First-principles data

Formula	System	Functional	Strain energy [meV per atom]	Mean biaxial stress (tension positive) [GPa]
alpha-lithium iodate	+1% biaxial strain in the (0001) plane	PW91	0.755	1.219